Computed values

crystal  symmetry  functional  shear modulus [GPa]  Young's modulus [GPa]
Hg2CdS3  Cmc21  r2SCAN+rVV10  14  39
ErCoSn  Pnma  r2SCAN  52  127
UCo2  Fd-3m  PBEsol  81  218
Ir2VSn  I4/mmm  r2SCAN  99  260
Sc2RuAu  Fm-3m  r2SCAN+rVV10  33  91
Sc2Co  I4/mcm  r2SCAN+rVV10  13  36
Mg4ZnS5  I-4  r2SCAN  23  62
Zr5ZnSb2  I4/mcm  r2SCAN  59  152
Hf15MoO32  Cm  r2SCAN  102  268
Sc4Bi3Se  Cmmm  r2SCAN+rVV10  42  105
CdPtRh2O6  Cmmm  r2SCAN  74  198
Ca2AgSbO6  P21/c  r2SCAN+rVV10  48  125